Ir3Si2 (space group #164); PET-OMAD-S (machine-learned potential); wavenumber of the lowest-lying optical phonon at the Brillouin zone centre (negative if imaginary) 134.5 1/cm
ordered In0.25Al0.75P0.25Sb0.75 (space group #160), under uniaxial strain of -1% in the [11-20] direction; r2SCAN; wavenumber of the lowest-lying optical phonon at the Brillouin zone centre (negative if imaginary) 41.92 1/cm
La3O4At (space group P4/mmm); SG4; wavenumber of the lowest-lying optical phonon at the Brillouin zone centre (negative if imaginary) 38.73 1/cm; mean electronic dielectric constant ε∞ 5.236; zero-frequency electronic refractive index (directional average) 2.288; birefringence (ne − no) -0.203
BaCaBiF (space group #129); BEEF-vdW; wavenumber of the lowest-lying optical phonon at the Brillouin zone centre (negative if imaginary) 36.53 1/cm
ordered Sc0.25Ga0.25Al0.5N (space group #156), pressurized to 3 GPa; PBEsol; wavenumber of the lowest-lying optical phonon at the Brillouin zone centre (negative if imaginary) 110.5 1/cm; isotropic average of the lattice thermal conductivity tensor at room temperature 70.97 W m⁻¹ K⁻¹; phonon thermal conductivity κph in the plane normal to c at room temperature 90.51 W m⁻¹ K⁻¹; c-axis κ_lat at room temperature 31.91 W m⁻¹ K⁻¹; Tr(κL)/3 at room temperature with zero isotopic mass variance 72.63 W m⁻¹ K⁻¹
NbSnS2Se2 (space group P-3m1), -2.4% biaxial strain in the (0001) plane; r2SCAN+D3(BJ); wavenumber of the lowest-lying optical phonon at the Brillouin zone centre (negative if imaginary) 28.12 1/cm
hexagonal boron nitride, ε_biax = -2.4% in the (0001) plane; rev-vdW-DF2; wavenumber of the lowest-lying optical phonon at the Brillouin zone centre (negative if imaginary) 46.01 1/cm
ordered In0.5Al0.5As0.5P0.5 (space group #17); r2SCAN; wavenumber of the lowest-lying optical phonon at the Brillouin zone centre (negative if imaginary) 63.16 1/cm